DFT results

α-cristobalite SiO2(101) with 4.9 NH2 per 100 Å², etch step (*O)3Si(NH2) + HCl(g) → (*O)2SiCl(NH2) + *OH (HCl breaking the Si-O back bond), 1.63 nm² supercell by r2SCAN+rVV10 (remark: the surface is metastable, as it has a lower form) → vacuum-referenced highest occupied eigenvalue of the slab prior to the step -5.93 eV, vacuum-referenced lowest unoccupied eigenvalue of the slab prior to the step -0.49 eV, change in outward dipole moment per cell from the initial surface to the transition state -0.55 e Å